Within DFT (r2SCAN), an O atom (of a hydroxyl; neighbours Zn at 2.04 Å (which has 4 O), In at 2.25 Å (6 O), In at 2.37 Å (6 O); H at 0.969 Å; 0.97 Å from the defect) at interstitial H (charge +1; as a hydroxyl; nearest metals Zn at 2.3 Å, Zn at 2.3 Å, In at 2.5 Å, In at 2.6 Å and In at 2.7 Å) in amorphous In-Zn oxide (In:Zn = 5:1) (remark: such values missed their lab check; a learned potential made the glass) is found to have a quadrupole coupling C_Q of ¹⁷O of -6.02 MHz and a field-gradient asymmetry η of 0.31. Within DFT (r2SCAN), an O atom (bonded to 1 In, 1 Ga and 1 Zn; 2.54 Å from the defect) at an O vacancy holding one H (charge +1; as H on metal; the missing O was bonded to 2 In and 2 Ga; nearest metals Ga at 1.9 Å, Ga at 2.2 Å, In at 2.4 Å, In at 2.4 Å and Zn at 3.5 Å) in amorphous indium gallium zinc oxide with an atomic ratio of In:Ga:Zn = 2:3:1 (remark: such values missed their lab check; a learned potential made the glass) is found to have a quadrupole coupling C_Q of ¹⁷O of 2.76 MHz and a field-gradient asymmetry η of 0.73. An O atom (bonded to 3 In; 2.72 Å from the defect) at an O vacancy holding one H (charge -1; as H on metal; the missing O was bonded to 4 In; nearest metals In at 1.9 Å, In at 2.1 Å, In at 2.4 Å, In at 2.9 Å and Ga at 3.5 Å) in amorphous indium gallium zinc oxide with an atomic ratio of In:Ga:Zn = 3:2:1 was studied in DFT (r2SCAN) (remark: such values missed their lab check; a learned potential made the glass; it may ionize in a larger cell; metals trap two of the electrons, and in HSE06 such forms are almost never as stable as charge +1), where its quadrupole coupling C_Q of ¹⁷O equals 6.25 MHz and its field-gradient asymmetry η equals 0.21. An O atom (bonded to 1 In and 3 Ga; 3.07 Å from the defect) at an O vacancy holding one H (charge +1; as H on metal; the missing O was bonded to 1 In, 1 Ga and 1 Zn; nearest metals Ga at 1.9 Å, In at 2.1 Å, Zn at 2.2 Å, Ga at 3.5 Å and Zn at 3.6 Å) in amorphous indium gallium zinc oxide with an atomic ratio of In:Ga:Zn = 1:4:1 was studied in LAK on r2SCAN geometries (remark: such values missed their lab check; a learned potential made the glass), where its quadrupole coupling C_Q of ¹⁷O equals 2.69 MHz. An O atom (bonded to 2 In, 1 Ga and 1 Zn; to 1 In, 1 Ga and 1 Zn without the defect; 2.88 Å from the defect) at interstitial H (charge -1; as a hydroxyl; nearest metals Zn at 2.5 Å, Zn at 2.6 Å, Zn at 2.6 Å, Ga at 2.7 Å and In at 2.7 Å) in amorphous indium gallium zinc oxide with an atomic ratio of In:Ga:Zn = 2:1:3 was studied in LAK on r2SCAN geometries (remark: such values missed their lab check; a learned potential made the glass; it may ionize in a larger cell; metals trap two of the electrons, and in HSE06 such forms are almost never as stable as charge +1), where its quadrupole coupling C_Q of ¹⁷O equals -3.85 MHz. An O atom (bonded to 1 In and 3 Zn; 3.44 Å from the defect) at an O vacancy (charge 0; the missing O was bonded to 4 Zn; nearest metals Zn at 1.6 Å, Zn at 1.9 Å, Zn at 1.9 Å, Zn at 3.0 Å and In at 3.6 Å) in amorphous In-Ga-Zn oxide (In:Ga:Zn = 1:1:4) was studied in DFT (r2SCAN) (remark: such values missed their lab check; a learned potential made the glass; the sign means little, as η is near 1), where its quadrupole coupling C_Q of ¹⁷O equals 2.66 MHz and its field-gradient asymmetry η equals 0.94. Within DFT (r2SCAN), an O atom (bonded to 1 In and 3 Zn; to 2 In and 2 Zn without the defect; 3.23 Å from the defect) at interstitial H (charge -1; as H on metal; nearest metals Zn at 1.7 Å, In at 1.9 Å, Zn at 2.8 Å, Zn at 3.0 Å and Zn at 3.4 Å) in amorphous In-Zn oxide (In:Zn = 2:1) (remark: such values missed their lab check; a learned potential made the glass; usually not the lowest form at this charge; includes a lasting rearrangement of the glass; the sign means little, as η is near 1) is found to have a quadrupole coupling C_Q of ¹⁷O of 1.96 MHz and a field-gradient asymmetry η of 0.92. Within HSE06 on r2SCAN geometries, an O atom (bonded to 4 In; 2.74 Å from the defect) at an O vacancy with one H 4.1 Å away (charge -1; as H on metal; the missing O was bonded to 3 In and 1 Ga; the metals nearest to the vacant site are In at 1.6 Å, In at 1.7 Å, In at 2.5 Å, In at 3.3 Å and In at 3.4 Å) in amorphous indium gallium zinc oxide with an atomic ratio of In:Ga:Zn = 4:1:1 (remark: such values missed their lab check; a learned potential made the glass; it may ionize in a larger cell; metals trap two of the electrons, and in HSE06 such forms are almost never as stable as charge +1) is found to have a quadrupole coupling C_Q of ¹⁷O of -3.15 MHz. Within DFT (r2SCAN), an O atom (bonded to 1 In, 1 Ga and 2 Zn; 2.64 Å from the defect) at an O vacancy (charge +2; the missing O was bonded to 1 In, 2 Ga and 1 Zn; nearest metals In at 2.0 Å, Ga at 2.3 Å, Zn at 2.4 Å, Ga at 2.4 Å and In at 2.7 Å) in amorphous indium gallium zinc oxide with an atomic ratio of In:Ga:Zn = 1:3:2 (remark: such values missed their lab check; a learned potential made the glass; includes a lasting rearrangement of the glass) is found to have a quadrupole coupling C_Q of ¹⁷O of 2.71 MHz and a field-gradient asymmetry η of 0.49. An O atom (neighbours Ga at 1.82 Å (which has 4 O), Ga at 1.84 Å (4 O); 3.78 Å from the defect) at an O vacancy (charge 0; the missing O was bonded to 2 In and 1 Ga; nearest metals In at 1.6 Å, Ga at 1.8 Å, In at 2.7 Å, Ga at 3.0 Å and Ga at 3.3 Å) in amorphous oxide of In and Ga in the atomic ratio 1:2 was studied in LAK on r2SCAN geometries (remark: such values missed their lab check; a learned potential made the glass), where its quadrupole coupling C_Q of ¹⁷O equals 3.91 MHz and its field-gradient asymmetry η equals 0.85. An O atom (bonded to 1 In, 1 Ga and 2 Zn; 3.56 Å from the defect) at an O vacancy (charge +2; the missing O was bonded to 1 In, 1 Ga and 2 Zn; nearest metals Zn at 1.9 Å, Ga at 2.0 Å, Zn at 2.4 Å, In at 2.5 Å and Ga at 3.2 Å) in InGaZnO4 with an amorphous structure was studied in LAK on r2SCAN geometries (remark: such values missed their lab check; a learned potential made the glass), where its quadrupole coupling C_Q of ¹⁷O equals -1.83 MHz. Within LAK on r2SCAN geometries, an O atom (bonded to 3 In and 1 Zn at 1.96 to 2.25 Å) in amorphous indium gallium zinc oxide with an atomic ratio of In:Ga:Zn = 1:1:2 (pristine structure from quench run 8) (remark: such values missed their lab check; a learned potential made the glass; the sign means little, as η is near 1) is found to have a quadrupole coupling C_Q of ¹⁷O of -1.28 MHz. Within DFT (r2SCAN), an O atom (bonded to 2 Ga and 1 Zn; 3.28 Å from the defect) at an O vacancy with one H 2.2 Å away (charge -1; as H on metal; the missing O was bonded to 2 Ga and 2 Zn; the metals nearest to the vacant site are Ga at 1.4 Å, Ga at 1.6 Å, Zn at 2.1 Å, Zn at 2.6 Å and Zn at 2.7 Å) in amorphous oxide of Ga and Zn in the atomic ratio 1:1 (remark: such values missed their lab check; a learned potential made the glass; metals trap two of the electrons) is found to have a quadrupole coupling C_Q of ¹⁷O of 4.99 MHz and a field-gradient asymmetry η of 0.46. An O atom (bonded to 2 Ga and 2 Zn; 3.73 Å from the defect) at interstitial H (charge -1; as H on metal; nearest metals Ga at 1.6 Å, Ga at 3.3 Å, Ga at 3.4 Å, Ga at 3.5 Å and Ga at 3.5 Å) in amorphous oxide of Ga and Zn in the atomic ratio 2:1 was studied in HSE06 on r2SCAN geometries (remark: such values missed their lab check; a learned potential made the glass; usually not the lowest form at this charge; the sign means little, as η is near 1), where its quadrupole coupling C_Q of ¹⁷O equals -4.00 MHz. Within r2SCAN with semicore states, an O atom (bonded to 4 In at 2.13 to 2.19 Å) in In2O3 with an amorphous structure (pristine structure from quench run 7) (remark: such values missed their lab check; a learned potential made the glass) is found to have a quadrupole coupling C_Q of ¹⁷O of -2.49 MHz. Within LAK on r2SCAN geometries, an O atom (bonded to 4 Zn; 2.53 Å from the defect) at an O vacancy (charge +2; the missing O was bonded to 1 In and 2 Zn; nearest metals In at 2.1 Å, Zn at 2.3 Å, Zn at 2.4 Å, Zn at 3.1 Å and Zn at 3.1 Å) in amorphous oxide of In and Zn in the atomic ratio 1:5 (remark: such values missed their lab check; a learned potential made the glass) is found to have a quadrupole coupling C_Q of ¹⁷O of -1.67 MHz.